Calculated properties

Al adatom on Rh(100) by rev-vdW-DF2 → nearest-neighbour Al_ads–Rh_surf distance 2.46 Å